compound	space group	theory	remark	formation energy referenced to the C2 phases of SnGe₃Se₈ and SnSi₃Se₈ [meV per atom]
SnSiGe2Se8	C2	LDA	doubtful: it includes the strain energy of another functional's geometry	0.778